| Crystal | Symmetry | Method | DOS within ~0.4 eV of EF [states/eV per atom] | Mixing enthalpy with respect to P-62m Ti6CuGa2 and P-62m Ti6CuAl2 [meV/atom] |
|---|---|---|---|---|
| Ti6CuAlGa intermetallic | P-6, hexagonal | r²SCAN+SOC | 1.029 | 0.263 |